Simulation summary

chemisorbed oxygen on Pd(111) with -3% lattice strain by r2SCAN (our DFT code, free layers: 2, k points: 12, layers: 4) → oxygen adsorption energy (θ = 1/4 ML) -1.33 eV, differential O adsorption energy from 1/4 to 1/2 ML -0.45 eV
Si migration along the Si⁰–Si³⁺–O path at the Si(110)/SiO<sub>2</sub> interface under -3.0% strain (model G, entry 28, Si–Si distance 2.37 Å, Si–O–Si angle 144°) by hybrid DFT (HSE06) → E<sub>form</sub> vs. the atom in crystalline Si 3.48 eV, hop reaction energy (E<sub>FS</sub> − E<sub>IS</sub>) 0.940 eV, hopping barrier 1.94 eV
Σ = 9 (114) grain boundary in Cu with solute O in interstitial void 1 by r2SCAN (our DFT code, on a learned potential's structure, mesh ang: 32) → segregation energy normalised per defect -0.75 eV, γ<sub>GB</sub> 0.27 J m-2
(11-24) grain boundary in Ru with a vacancy at the expanded site by r2SCAN (our DFT code, on a learned potential's structure) → specific resistance 0.621 fΩ m²
a (20-21) grain boundary in Ru with O in hole 1 by r2SCAN (CP2K, on a learned potential's structure, transmission mesh ang: 130) → specific resistance 0.801 fΩ m²
As hopping along Si⁰-Sn(for Si²⁺)-O at a Si(001)/SiO2 interface, model A (entry 32: Si-Si 2.36 Å, Si-O-Si 142°) by PET-MAD (a learned potential) → E<sub>form</sub> vs. the atom in crystalline Si 0.89 eV
O/Pt(1 ML)/Ru(0001) (100 L O<sub>2</sub> dosed at 300 K) by the mean of r2SCAN and BEEF-vdW → differential adsorption energy of atomic oxygen at the coverage reached -0.37 eV, average E<sub>ads</sub> of O -0.31 eV
O migrating along the Si⁰–Si³⁺–O path at the Si(111)/SiO<sub>2</sub> interface (model E, entry 50, Si–Si = 2.34 Å, Si–O–Si = 136°) by HSE06 (VASP, on relaxed structures, cutoff ev: 600, fock grid: Normal, force limit: 0.02) → E<sub>form</sub> vs. the atom in crystalline Si -0.78 eV
C in a void of the film (site 1, with 3 Ti and 1 Ge as neighbours) at a contact of amorphous Ti0.50Ge0.50 on Ge, sample 2 by DFT (r2SCAN) → dopant-induced volume change ΔV 1.11 Å^3, residual ΔE after dopant removal 0.00033 eV, absolute residual volume change after dopant removal 0.14 Å^3
atom of arsenic inserted among 2 Ti and 6 Si neighbours in a void of the amorphous Ti<sub>0.50</sub>Si<sub>0.50</sub> contact film on Si (sample no. 1, site no. 2) by DFT (r2SCAN) → dopant-induced volume change ΔV 18.2 Å^3, residual ΔE after dopant removal 0.90 eV, absolute residual volume change after dopant removal 9.7 Å^3
S jump along Ge–Si⁺–O (substitutional Ge at the Si⁰ site) at the model C Si(110)–SiO<sub>2</sub> interface (entry 45: Si–Si = 2.39 Å, Si–O–Si = 141°) by HSE06 (VASP, on a learned potential's structure, mesh: 2) → E<sub>form</sub> vs. the atom in crystalline Si -0.58 eV
Ga-doped a-Ti<sub>0.50</sub>Si<sub>0.50</sub>/Si contact (sample 1, dopant on Si site 2 in plane 5, with 4 Si neighbors) by a tunnelling model on HSE06 + SOC → log₁₀ of contact resistivity ρ<sub>c</sub> in Ω-cm² -9.18
hydrogen migrating along the Si(0)-Si(III)-O linkage at the interface between (001) silicon and SiO<sub>2</sub> (model B, entry 54, 2.34 Å Si-Si bond, 153° Si-O-Si angle) by hybrid DFT (HSE06) → E<sub>form</sub> vs. the atom in crystalline Si -0.01 eV, hop reaction energy (E<sub>FS</sub> − E<sub>IS</sub>) 0.04 eV, hopping barrier 1.22 eV
Σ = 9 (221) grain boundary in Cu with solute S in interstitial void 3 by r2SCAN (our DFT code, on a learned potential's structure, mesh ang: 28, transmission mesh ang: 130) → specific resistance 0.771 fΩ m²
Σ5(310) GB in Cu with interstitial C at site 1 by DFT (r2SCAN) → segregation energy normalised per defect -0.61 eV, γ<sub>GB</sub> 0.49 J m-2, excess volume V<sub>ex</sub> 0.407 angstrom, specific resistance 0.616 fΩ m²
O on 2 ML Re/Al(111) by RPA (VASP, free layers: 2, k points: 12, layers: 4) → oxygen adsorption energy (θ = 1/4 ML) -3.71 eV